Crystal & Symmetry & Case & Theory & Remark & Result \\
\hline
(21-34) twin boundary in A3 Zr & - & - & DFT-r2SCAN & r2SCAN puts another bulk phase lower; may depend on the cell's size; the boundary is a wide layer & distance from the centre of the largest interstitial void to the nearest atomic nucleus 2.26 Å \\
cyclo[CCCHCHCHCH] adsorbed on Ru(0001) & - & - & r2SCAN+rVV10//rev-vdW-DF2 & the same calculation in rev-vdW-DF2 missed its lab check & energy of formation from CH4(g) and H2(g) 6.65 eV \\
TaNBr4 adsorbed on N-terminated ε-TaN(10-11) & - & - & rev-vdW-DF2 & some starts fell apart, so it may be short-lived & shortest Ta-N distance (adsorbate Ta, surface N) 2.06 Å; shortest Ta_ads–Ta_surf distance 2.89 Å; shortest Br-Ta distance (adsorbate Br, surface Ta) 2.56 Å; shortest N-Ta distance (adsorbate N, surface Ta) 2.09 Å; longest Ta-Br bond length in the adsorbate 3.23 Å; Ta–N bond length in the adsorbate 1.88 Å \\
gas-phase dissociation InMeI → InMe + I & - & - & r2SCAN-D4//ωB97X-D3(BJ) & not checked against measurements & ΔE_diss(0 K) 1.89 eV \\
aqueous [Ti(SO4)(H2O)5]²⁺ ion & - & pentagonal bipyramidal, singlet, ligand bound by 2 sulfuryl O; ligand, in any protonation state: sulfate & ωB97M-V/SMD//B3LYP-D4 with no outer waters & - & lowest Wiberg bond order from Ti to the ligand's sulfuryl O 0.68; highest Wiberg bond order from Ti to the ligand's sulfuryl O 0.70; lowest Ti–O(H2O) WBI 0.38; largest Ti–water Wiberg bond order 0.49 \\
Rh & Fm-3m, cubic & Nb_Rh center & LAK + defect scattering theory & - & residual resistivity per atomic percent in the dilute limit 2.57 μΩ cm per at.% \\
CH3 adsorbed on the clean RuAl(110) surface & - & adsorbed without dissociation, 1.00/nm² & r2SCAN+rVV10 & - & deformation energy of the surface 0.06 eV; deformation energy of the adsorbate 0.56 eV; adsorbate-surface interaction energy relative to the deformed fragments -2.79 eV; nonlocal dispersion component of E_ads -0.18 eV; change in zero-point energy upon adsorption 0.10 eV; maximum adsorbate vibrational wavenumber (harmonic approximation) 2996 cm⁻¹ \\
Al self-diffusion in bulk fcc Al & - & - & DFT-r2SCAN & this method missed its lab check & Evf of Al 0.74 eV; E_f(Al_i) 3.59 eV \\
the gas-phase dissociative ionization e⁻ + ReO2(NMe2) → ReO(NMe2) + O⁺ + 2 e⁻ & - & - & B2GP-PLYP-D3(BJ)//ωB97X-D3(BJ) & not checked against measurements & thermochemical threshold Eth(0 K) 21.17 eV \\
amorphous In-Ga-Zn oxide (In:Ga:Zn = 4:1:1) & - & O atom (bonded to 2 Ga and 1 Zn; 2.82 Å from the defect) at an O vacancy holding one H (charge -1; as H on metal; the missing O was bonded to 3 In and 1 Ga; nearest metals In at 2.2 Å, In at 2.2 Å, Ga at 2.6 Å, In at 2.9 Å and In at 3.0 Å) & DFT-r2SCAN & such values missed their lab check; a learned potential made the glass; metals trap two of the electrons, and in HSE06 such forms are almost never as stable as charge +1; includes a lasting rearrangement of the glass & C_Q(¹⁷O) 3.93 MHz; asymmetry ηQ of the quadrupole coupling tensor 0.57 \\
gas-phase protonolysis TS for WF6 + CH3CH(CH3)OH → W(CH3CH(CH3)O)F5 + HF & - & on the singlet potential energy surface & ωB97X-D3(BJ) & - & breaking tungsten–fluorine bond distance 2.24 Å; order of the breaking tungsten-fluorine bond from Mayer analysis 0.45; breaking hydrogen–oxygen bond distance 1.27 Å; order of the breaking hydrogen-oxygen bond from Mayer analysis 0.34; r_W–O (forming bond) 1.99 Å; BO_Mayer(W–O) of the forming bond 0.86 \\
bare TiN(100) & - & reaction RuO4 → RuO3* + O* at a full inhibitor layer of N,N-dimethylaniline (bound by PhNMe2 → C8H10N* + ½ H2; 2.2 per nm²), less one molecule per cell,, 1.78 nm² cell, gas at 10 Pa & transition-state theory on rev-vdW-DF2//r2SCAN+rVV10 & not checked against measurements; from a constrained structure, not a true saddle; its electronic state is in doubt; other bonds change too; with estimated vibrations & log10 of the net rate per site in s⁻¹ at 150 °C, ignoring competing reactions 4.3; log10 of the net rate per site in s⁻¹ at 250 °C, ignoring competing reactions 4.3; log10 of the net rate per site in s⁻¹ at 350 °C, ignoring competing reactions 4.2 \\